Computed values

CH2CHCH2 adsorbate on Ni2Al3(10-11), Al-terminated was studied in rev-vdW-DF2, where its nearest-neighbour C_ads–Al_surf distance equals 2.04 Å, its C-H bond length of the adsorbed species equals 1.10 Å and its C-C bond length of the adsorbed species equals 1.54 Å.
EtCpH adsorbed on Al-terminated NiAl(100) (EtCpH: 1-ethylcyclopentadiene) was studied in rev-vdW-DF2, where its nearest-neighbour C_ads–Al_surf distance equals 2.03 Å and its longest C-C bond length in the adsorbate equals 1.57 Å.
Within rev-vdW-DF2, CH3C(CH3)NCCH3 adsorbed on Al/Cu-terminated θ-CuAl2(101) is found to have a nearest-neighbour C_ads–Al_surf distance of 1.99 Å, a nearest-neighbour C_ads–Cu_surf distance of 2.08 Å, a nearest-neighbour N_ads–Al_surf distance of 2.01 Å, a longest C-C bond length in the adsorbate of 1.52 Å and a longest C-N bond length in the adsorbate of 1.45 Å.
Within rev-vdW-DF2, RuCp2 adsorbed on Al-terminated RuAl(100) precovered with 16.1 H per nm² (1.61 nm² cell) is found to have a nearest-neighbour C_ads–Al_surf distance of 2.34 Å, a longest Ru-C bond length in the adsorbate of 2.20 Å and a longest C-C bond length in the adsorbate of 1.46 Å.
Within rev-vdW-DF2, CH3C(CH)OH adsorbed on Al/Cu-terminated η2-CuAl (001) (b < c < a axis convention) (remark: some starts fell apart, so it may be short-lived) is found to have a nearest-neighbour C_ads–Al_surf distance of 1.99 Å, a nearest-neighbour O_ads–Al_surf distance of 2.00 Å, a C-H bond length of the adsorbed species of 1.10 Å, a longest C-C bond length in the adsorbate of 1.49 Å, a C-O bond length of the adsorbed species of 1.45 Å and an O-H bond length of the adsorbed species of 1.00 Å.
Within rev-vdW-DF2, CH2C(O)CHCCH adsorbed on Al/Ir-terminated IrAl(110) precovered with 11.7 Al per nm² (1.02 nm² cell) (remark: the surface itself rearranges) is found to have a nearest-neighbour C_ads–Al_surf distance of 2.02 Å, a nearest-neighbour O_ads–Al_surf distance of 1.87 Å, a longest C-C bond length in the adsorbate of 1.45 Å and a C-O bond length of the adsorbed species of 1.40 Å.
C2H2* on Al-terminated D0₂₃ (tI16) ZrAl3(110) was studied in rev-vdW-DF2, where its nearest-neighbour C_ads–Al_surf distance equals 2.06 Å, its nearest-neighbour C_ads–Zr_surf distance equals 2.41 Å, its C-H bond length of the adsorbed species equals 1.10 Å and its C-C bond length of the adsorbed species equals 1.50 Å.